Computed values

Task: estimate the PBEsol result for orthorhombic Ag2MgGeS2Se2 (space group Fmm2).
Answer: average volume per atom 23.5 Å³/atom

Q: What does r²SCAN+D3(BJ) give for monoclinic Hg2MgZn3S6 (space group Cm)?
A: The average volume per atom is 21.8 Å³/atom.

Q: What does r²SCAN give for orthorhombic Sr2Ag2Al (space group Immm)?
A: The a-axis lattice constant is 4.619 Å, the b is 6.018 Å, the unit-cell edge length c is 9.771 Å, the crystallographic density D_x is 5.110 g/cm³ and the average nearest-neighbor distance ⟨d_NN⟩ is 2.986 Å.

Task: estimate the r²SCAN result for cubic ZrPt3.
Answer: D(E) averaged from about 0.2 eV below to about 0.2 eV above E_F 0.150 states/eV per atom and average band velocity magnitude at E_F 3.976 10⁵ m/s

Task: estimate the SCAN+rVV10 result for ScSbNi2O6 (space group R3) (remark: not the ground state).
Answer: magnetization M 0.40 μB/atom

Q: What does PBEsol give for triclinic Sc8CoIr (space group P-1)?
A: The D(E) averaged from about 0.4 eV below to about 0.4 eV above E_F is 1.153 states/eV per atom, the Voigt–Reuss–Hill shear modulus is 27.57 GPa, the isotropic Young's modulus in the Voigt–Reuss–Hill (VRH) scheme is 72.90 GPa, the highest Γ-point phonon frequency of the simulation cell is 259.6 cm^-1, the mixing enthalpy with respect to I4/m Sc4Co and I4/m Sc4Ir is -0.964 meV per atom and the Poisson's ratio from the Hill-averaged bulk and shear moduli is 0.322.

Q: What does rigid-ion Morse (force field) give for GeTiO4 (space group Cmmm)?
A: The lowest Γ-point phonon frequency excluding acoustic modes (imaginary reported as negative) is 223.8 cm^-1.

Task: estimate the r²SCAN result for tetragonal YBi2O4Br (space group P4/mmm) (remark: without LO-TO splitting).
Answer: highest optical phonon frequency at Γ 543 cm^-1

Task: estimate the PBEsol result for In2S3 (space group R-3c).
Answer: total-energy difference E − E_C2/m -11.30 meV per atom

Q: What does MACE-MPA-0 (machine-learned potential) give for NiCu3 (space group Pmmm)?
A: The lowest Γ-point phonon frequency excluding acoustic modes (imaginary reported as negative) is 117.2 cm^-1.

Q: What does PBEsol give for monoclinic TaW (space group P21/m)?
A: The D(E) averaged from about 0.2 eV below to about 0.2 eV above E_F is 0.754 states/eV per atom, the average band velocity magnitude at E_F is 5.547 10⁵ m/s, the isotropically averaged Drude plasma energy is 7.580 eV and the mean ρ_0 × λ over crystal directions is 6.658 10⁻¹⁶ Ω m².

Task: estimate the HSE06 result for tetragonal Y3GaAlN5 (space group I4mm).
Answer: enthalpy of formation -1.09 eV/atom

Q: What does PET-MAD-S 1.6 (machine-learned potential) give for orthorhombic SrInAlTeSe3 (space group Aem2)?
A: The average volume per atom is 30.6 Å³/atom.

Q: What does PBEsol give for NbCo3Al2 (space group P4/mmm)?
A: The lowest Γ-point phonon frequency excluding acoustic modes (imaginary reported as negative) is 136.4 cm^-1.

Q: What does SevenNet-0 (machine-learned potential) give for trigonal PtPbBiO6 (space group P312) (+1.2% biaxial strain in the (0001) plane)?
A: The strain-induced change in total energy is 2.220 meV per atom and the avg. in-plane stress (+ = tension) is 1.935 GPa.

Q: What does r²SCAN give for trigonal CuRh2 (space group P-3m1)?
A: The average volume per atom is 13.1 Å³/atom.